{"compound": "4H-SiC (space group P6₃mc) with 1.56% of the Si atoms replaced by Sb (7.6×10²⁰ cm⁻³)", "system": "ordered array of neutral impurities on hexagonal (h) sites, 4 nearest-neighbor C, pure host's r2SCAN lattice, local symmetry 3m, spin-orbit coupling neglected", "method": "r2SCAN", "remark": "the same calculation in HSE06 missed its lab check; another form is close in energy, and other methods may prefer it", "computed change in the band gap on doping (between the host-like band edges) [eV]": -0.029}
{"compound": "bare wz-ZnO(10-10)", "system": "reaction Zn* + 2 HCl(g) + CH3CN(g) → Zn vacancy holding 2 H + ZnCl2(CH3CN)(g) at a top Zn atom (originally bonded to 3 O), cell area 1.34 nm²", "method": "RPBE//r2SCAN+rVV10", "remark": "not checked against measurements", "overall reaction energy per atom removed [eV]": -1.96}
{"compound": "clean RuAl(110)", "system": "C atom (bonded to H, 2 C and Ni, and to Ru of the surface; one of 2 alike) of intact adsorbed NiCp2, surface coverage 1.00 nm⁻²", "method": "r2SCAN on r2SCAN+rVV10 geometries", "remark": "partly dissociated, with a bond stretched by over 18%", "Bader charge of C (ground state) [e]": -0.15, "Bader charge of C (with the core hole, counting its charge) [e]": -1.19, "adsorbate's gain of Bader electrons with the core hole (which overstates the charge transfer)": 0.82, "range of the initial-state C 1s shifts over the like atoms (highest less lowest) [eV]": 0.19}
{"compound": "Ir", "space_group": "Fm-3m", "system": "randomly placed interstitial O atoms, 12.0 per 100 lattice sites, atoms at rest, averaged over directions", "method": "PBEsol + Kubo-Greenwood", "remark": "not checked against measurements", "residual resistivity [μΩ cm]": 59.5, "residual resistivity per defect concentration [μΩ cm per % of sites]": 5.0}
{"compound": "interstitial H in amorphous InGaZnO4 (cooling rate of 270 × 10¹² K/s)", "system": "charge +1, hydroxyl O bonded to Zn at 2.03 and 2.07 Å and In at 2.33 Å, next O at 2.63 Å from H", "method": "r2SCAN", "remark": "a learned potential made the glass; this method's wavenumbers just missed their lab check", "harmonic O-H stretch wavenumber [cm-1]": 3752, "O-H bond length [Å]": 0.965, "Bader charge of H [e]": 0.57}
{"compound": "bixbyite diindium trioxide", "system": "H_{i}–C_{O} center, defect charge +1, C1 point symmetry", "method": "r2SCAN", "bond length H-C (at the defect) [Å]": 1.109, "net spin moment [μB]": 0}
{"compound": "hydrogen interstitial (H_i) in a-In-Ga-Zn-O with In:Ga:Zn = 1:3:6", "system": "32 sampled electron trap sites, EF at the CBM", "method": "HISS", "remark": "a learned potential made the glass", "share of sites whose stable charge is +1 [%]": 69, "share of sites whose stable charge is -1 [%]": 31}
{"compound": "a-Si3N4 slab terminated by NH2 (4.3 nm⁻²) and NH (4.3 nm⁻²)", "system": "reaction N-H* + RuCp2 → N-Ru(C5H5)* + CpH (RuCp2 = bis(cyclopentadienyl)ruthenium) at a full inhibitor layer of acetic acid (bound by AcOH + NH2* → C2H3O2* + NH3; 4.3 per nm²), less one molecule per cell,, supercell area of 1.16 nm²", "method": "rev-vdW-DF2//r2SCAN+rVV10", "remark": "not checked against measurements; its edge-sharing tetrahedra may be unusually reactive; one patch of a glass that a learned potential made; the slab has a lower form", "transition-state energy (relative to the separated reactants) [eV]": 2.67, "activation barrier (from the adsorbed state) [eV]": 3.36, "shift of the transition-state energy by the inhibitor (inhibited less uninhibited surface, each at its best site) [eV]": 0.95, "reaction energy (from the separated reactants to the adsorbed products) [eV]": 1.90, "reaction energy (from the separated reactants to the separated products) [eV]": 2.34}
{"compound": "tetragonal (P42/nmc) ZrO2 co-doped with Al on 6.25% and Y on 6.25% of the cation sites, with compensating vacancies on 3.12% of the O sites", "system": "stress-free, Zr28Al2Y2O62 SQS supercell, one configuration", "method": "r2SCAN+rVV10", "remark": "not checked against measurements", "shortest edge of the pseudocubic cell [Å]": 5.079, "middle edge of the pseudocubic cell [Å]": 5.104, "longest edge of the pseudocubic cell [Å]": 5.138}
{"compound": "Si(111):H (1 H per top Si)", "system": "etch step (*Si)SiH(OH)2 + HCl(g) → *SiH + SiHCl(OH)2(g) (HCl breaking the last Si-Si back bond), in-plane cell area of 1.15 nm²", "method": "transition-state theory on rev-vdW-DF2//r2SCAN+rVV10", "remark": "r2SCAN+rVV10 missed its lab check on barriers", "log10 of the rate of crossing the barrier in s⁻¹ (from the gas at 1 Torr, per free site, 25 °C)": -12.7, "log10 of the rate of crossing the barrier in s⁻¹ (from the gas at 1 Torr, per free site, 250 °C)": -6.4, "log10 of the rate of crossing the barrier in s⁻¹ (from the gas at 1 Torr, per free site, 600 °C)": -3.0, "log10 of the rate constant of crossing the barrier in s⁻¹ (from the adsorbed state, 25 °C)": -7.5, "log10 of the rate constant of crossing the barrier in s⁻¹ (from the adsorbed state, 250 °C)": 0.5, "log10 of the rate constant of crossing the barrier in s⁻¹ (from the adsorbed state, 600 °C)": 4.8}
{"compound": "amorphous SiO2 with 4.1 OH/nm²", "system": "reaction O-H* + Mo(NtBu)2(NMe2)2 → O-Mo(NtBu)2(NMe2)* + HNMe2 (Mo(NtBu)2(NMe2)2 = bis(tert-butylimido)bis(dimethylamido)molybdenum) at a full inhibitor layer of acetic acid (bound by AcOH + OH* → C2H3O2* + H2O; 3.4 per nm²), less one molecule per cell,, A = 1.45 nm², P = 10 Pa", "method": "transition-state theory on r2SCAN+rVV10", "remark": "not checked against measurements; an unconfirmed saddle; one patch of a glass that a learned potential made; the separated products may be too high; the slab has a lower form; with estimated vibrations", "log10 of the net rate per site in s⁻¹, ignoring competing reactions (150 °C)": 4.1, "log10 of the net rate per site in s⁻¹, ignoring competing reactions (250 °C)": 3.9, "log10 of the net rate per site in s⁻¹, ignoring competing reactions (350 °C)": 3.0}
{"compound": "a-InGaZnO (In:Ga:Zn = 4:2:3)", "system": "O atom (bonded to 3 In and 1 Zn; 2.64 Å from the defect) at an O vacancy holding one H (charge -1; as H on metal; the missing O was bonded to 3 In; nearest metals In at 1.7 Å, In at 2.1 Å, In at 2.3 Å, Ga at 3.0 Å and Zn at 3.1 Å)", "method": "HSE06 on r2SCAN geometries", "remark": "such values missed their lab check; a learned potential made the glass; it may ionize in a larger cell; metals trap two of the electrons, and in HSE06 such forms are almost never as stable as charge +1", "quadrupole coupling C_Q of ¹⁷O [MHz]": -2.16}
{"compound": "w-Ga0.75Sc0.25N:B with B at 4.17% of cation sites", "system": "0 GPa, one Ga34Sc12B2N48 quasirandom supercell, lowest of the unconstrained ferroelectric switching paths found, 48 formula units", "method": "LDA", "remark": "not checked against measurements", "switching barrier [meV per formula unit]": 85.9}
{"compound": "Σ3 (110)/(114)[1-10] asymmetric tilt grain boundary in fluorite NiSi2", "method": "r2SCAN", "shortest Ni-Ni distance [Å]": 2.42, "shortest Ni-Si distance [Å]": 2.20, "shortest Si-Si distance [Å]": 2.36}
{"compound": "one Mo atom on free-standing monolayer 1H-MoS2 with two S vacancies, one in each face and as close as they can be, at 4% biaxial tension", "method": "HSE06+rVV10 on r2SCAN+rVV10 geometries", "remark": "not checked against measurements; assumes that the spin changes freely; leaving the opening costs more", "barrier to pass through the sheet from where it lands [eV]": 1.28, "barrier to pass through the sheet from its deepest site [eV]": 1.23}
{"compound": "fluorinated rutile TiO2(110), with 5.2 terminal F and 5.2 bridging F per nm²", "system": "etch step *TiF2 + HF(g) → *TiF2-F + H (on 1 O) (HF splitting its H-F bond), at a site where one Ti atom starts bonded to O at 1.86, O at 1.90, O at 1.90, O at 2.02, F at 1.97, F at 1.97 Å, 1.15 nm² cell", "method": "transition-state theory on RPBE//r2SCAN+rVV10", "remark": "not checked against measurements; sensitive to the slab's thickness; the surface is metastable, as it has a lower form", "log10 of the rate of crossing the barrier in s⁻¹ (from the gas at 1 Torr, per free site, 25 °C)": -25.2, "log10 of the rate of crossing the barrier in s⁻¹ (from the gas at 1 Torr, per free site, 250 °C)": -13.5, "log10 of the rate of crossing the barrier in s⁻¹ (from the gas at 1 Torr, per free site, 600 °C)": -7.3}
{"compound": "polar o-phase (Pca21) ZrO2 (111) layer between two grounded Ir (111) contacts", "system": "6 cation planes thick, fcc Ir strained to fit the film, abrupt single-domain model, polarization counted from cubic fluorite, at the interface that the polarization points toward", "method": "r2SCAN+rVV10", "remark": "not checked against measurements", "distance from the film's outermost cations to the electrode's first plane [Å]": 2.76, "buckling of the electrode's first plane [Å]": 0.17, "Bader charge of the nearer half of the electrode [e/nm²]": -1.38, "mean Bader charge of the film's outermost O [e]": -1.24, "greatest height of the film's O beyond its outermost cations [Å]": 0.78}
{"compound": "reaction As(NCO)3(g) + e⁻ → As(NCO)2⁺(g) + NCO⁻(g) + e⁻", "method": "PBE0-D3(BJ)//ωB97X-D3(BJ)", "remark": "not checked against measurements", "thermochemical threshold energy at 0 K [eV]": 7.94}
{"compound": "layered hexagonal AlN alloyed with Gd (8.33% of the cation sublattice), flat layers imposed", "system": "pinned to the wurtzite polymorph's (0001) surface mesh, biaxial in-plane strain of +3%, cation disorder from a single Al44Gd4N48 SQS", "method": "PBEsol", "remark": "not checked against measurements", "lattice constant a [Å]": 3.271, "lattice constant c [Å]": 4.382}
{"compound": "gas-phase dissociative ionization e⁻ + SiH3(CH2SiMe3) → SiH3 + CH2SiMe3⁺ (rearranged) + 2 e⁻", "method": "CCSD(T)//ωB97X-D3(BJ)", "remark": "not checked against measurements", "thermochemical threshold energy at 0 K [eV]": 10.27}
{"compound": "clean Mo(110) surface", "system": "Ru atom (bonded to 7 C, and to Mo of the surface) of intact adsorbed tricarbonyl(1,3-cyclohexadiene)ruthenium, surface coverage 0.89 nm⁻²", "method": "r2SCAN ΔSCF on r2SCAN+rVV10 geometries", "remark": "its lab check passed, but had no case like this; its calibration, in a metal, may not carry over; less sure for a transition metal in a compound", "core-level Ru 3d5/2 binding energy (from the Fermi level, calibrated to one measured line) [eV]": 280.69}
{"compound": "bare GaP(110)", "system": "surface P atom (bonded to 3 Ga; level with the surface's top heavy atom; one of 6 alike)", "method": "r2SCAN on r2SCAN+rVV10 geometries", "Bader charge of P (ground state) [e]": -0.76, "Bader charge of P (with the core hole, counting its charge) [e]": -0.80}
{"compound": "amorphous gallium zinc oxide with an atomic Ga:Zn ratio of 1:5", "system": "O atom (of a hydroxyl; neighbours Zn at 1.99 Å (which has 4 O), Zn at 2.09 Å (4 O), Zn at 2.10 Å (4 O); H at 0.968 Å; 0.97 Å from the defect) at interstitial H (charge +1; as a hydroxyl; nearest metals Zn at 2.4 Å, Zn at 2.6 Å, Zn at 2.6 Å, Zn at 3.0 Å and Ga at 3.0 Å)", "method": "LAK on r2SCAN geometries", "remark": "such values missed their lab check; a learned potential made the glass", "quadrupole coupling C_Q of ¹⁷O [MHz]": -6.97, "field-gradient asymmetry η": 0.12}
{"compound": "(111)-stacked superlattice of perovskite-structured SrTiO3 and LaScO3", "system": "cation planes per layer: 3 and 1 alternating, stress: 0, space group: P1, axes: pseudocubic, a ≤ b ≤ c", "method": "PBEsol", "remark": "not checked against measurements; the cell is polar, so this may be a frozen ferroelectric's response; omits the quantum motion that keeps real SrTiO3 non-polar", "ionic polarization from formal charges [μC/cm²]": 8.8}